Calculated properties

HISS run on interstitial O near the interface of amorphous Al2O3 on amorphous In3GaZn2O8, 2.9 Å into the amorphous Al2O3 from interface 2, bonded to 2 Al + 1 In at charge +2, bonded to 2 Al + 1 Zn at charge -2 (remark: one site in one model; the defect moves or rebonds away from this site; its depth differs with its charge; the same calculation in HSE06 missed its lab check) finished: effective U for charge state 0 = 1.17 eV
optB88-vdW on rev-vdW-DF2 geometries run on bare Pt(111), ordered monolayer of the phosphonic acid C7H9O3P (R-PO(OH)2 → RPO3H* + ½ H2, R = benzyl), 4.28 molecules per nm², 2 per cell (remark: not checked against measurements) finished: per-molecule reaction energy ΔE_r (from the uncoated surface and gaseous reactant, ΔE_r < 0 favorable) = -1.34 eV
PBEsol (partly with r2SCAN force constants) + T-matrix and Boltzmann transport run on bixbyite In2O3 (Ia-3), Gd on In's site, C2-symmetric In site, neutral, 1e20 defects/cm³ (remark: the same calculation in r2SCAN missed its lab check) finished: average phonon-defect scattering rate at 0.5 THz due to the mass difference only = 0.0024 ns⁻¹, average phonon-defect scattering rate at 1 THz due to the mass difference only = 0.041 ns⁻¹, average phonon-defect scattering rate at 1.5 THz due to the mass difference only = 0.24 ns⁻¹, average phonon-defect scattering rate at 2 THz due to the mass difference only = 1.1 ns⁻¹, average phonon-defect scattering rate at 3 THz due to the mass difference only = 8.6 ns⁻¹, average phonon-defect scattering rate at 4 THz due to the mass difference only = 12 ns⁻¹
r2SCAN ΔSCF on r2SCAN+rVV10 geometries run on hydroxylated (-111) surface of monoclinic ZrO2 (2.3 terminal OH/nm², 2.3 bridging OH/nm², 2.3 H2O/nm²), In atom (in C2H6In; bonded to 2 C, and to 2 O of the surface) of the adsorbed product of the step O-H* + InMe3 → O-InMe2* + CH4, areal coverage of 0.75 per square nanometer (remark: not checked against measurements; the product may have lower forms) finished: indium 3d5/2 core-electron binding energy relative to that of In bonded to 3 C in an isolated In(CH₃)₃ molecule = -1.06 eV, ΔBE_initial(In 3d5/2) vs. In bonded to 3 C in gaseous InMe3 = -0.01 eV, final-state term of the In 3d5/2 CLS (total minus initial-state part) relative to In bonded to 3 C in gaseous InMe3 = -1.05 eV
HSE run on V_O in amorphous In-Ga-Zn-O (In:Ga:Zn = 3:2:1 at. ratio) (remark: a learned potential made the glass; not checked against measurements; the RPA puts such levels lower in energy; some of its traps are shallow in r2SCAN, and may ionise in a larger cell; at some sites another trap is over 1 eV lower) finished: site-to-site variation (standard deviation) of the +2/0 level, after any energetically favourable hop at each charge = 0.25 eV
rev-vdW-DF2 run on atomic Cl adsorbed on Ni/Si-terminated NiSi(111) precovered with 1.9 dmap per nm², 1.54 nm² cell, dmap: 1-dimethylamino-2-propoxide (remark: the layer has a lower arrangement that the search missed) finished: minimum adsorbate–surface Cl–Si distance = 2.14 Å
binary-encounter-Bethe (BEB) theory on G0W0 levels//ωB97X-D3(BJ) run on gaseous Nb(OH), name: hydroxoniobium (remark: not checked against measurements) finished: total EI cross section (8 eV) = 0.532 Å², total EI cross section (10 eV) = 1.69 Å², total EI cross section (12 eV) = 2.69 Å², total EI cross section (15 eV) = 4.16 Å², total EI cross section (20 eV) = 5.99 Å², total EI cross section (30 eV) = 7.95 Å²
r²SCAN run on excess fluorine atom in a-W2C, without zero-point correction, top of the lowest-barrier long-range migration path in one cell, tungsten neighbors at 1.98, 2.07 and 2.11 Å (remark: not checked against measurements; the glass itself settled at a site, which makes this unsure; a most stable site has a host atom moved to another place, and a lower one may have been missed; the search's rougher settings may have chosen the wrong site or path; the chain of hops may not join up in DFT; for H in metallic glasses such barriers are mostly above the measured ones; a learned potential made the glass) finished: E_a for diffusion = 3.15 eV
rev-vdW-DF2 run on reaction Mo(C6H6)2* + O* → Mo(cyclo[CCHCHCHCHCH])(C6H6)* + OH* on Mo(110) precovered with 9.1 O per nm², periodic surface cell of 1.75 square nanometres (remark: the barrier may be far too high, as the path may not begin at the reactant's lowest pose) finished: ZPE correction to E_a,fwd = -0.13 eV
r²SCAN run on Sc-substituted wurtzite Zn0.67Mg0.33O (cation-site fraction 8.33%) with compensating cation vacancies (cation-site fraction 4.17%), stress-free, one Zn26Mg16Sc4O48 SQS, most favourable unconstrained ferroelectric reversal path identified in a cell of 48 f.u. (remark: not checked against measurements; its saddle is one of uniform reversal) finished: barrier height for polarization switching = 16.1 meV per formula unit
PBEsol ΔSCF on r2SCAN+rVV10 geometries run on surface-fluorinated monoclinic HfO2(001) bearing 7.6 bridging fluorine atoms per square nanometer, O atom (bonded to C, and to Hf of the surface; accepting an H bond from O) of intact adsorbed acetylacetone (enol), areal coverage of 0.95 per square nanometer (remark: not checked against measurements; one of several forms of this termination; the surface is metastable, as it has a lower form) finished: O 1s core-electron binding energy (CEBE) shift referenced to O attached to C in an isolated Hacac molecule = 1.01 eV
r²SCAN run on interstitial N atom in the vicinity of the SiO2/Si3N4 interface, 1.2 Å deep in the amorphous SiO2 measured from interface #1, number of bonds: 1 to N for charge +3 e, 3 to Si for charge -3 e (remark: one site in one model; a metastable level in HSE06; includes a wider rearrangement of the stack; the defect moves or rebonds away from this site; not converged with the cell's size; the same calculation in HSE06 missed its lab check) finished: (-2/-3) charge transition level above the VBM of amorphous Si3N4 = 1.24 eV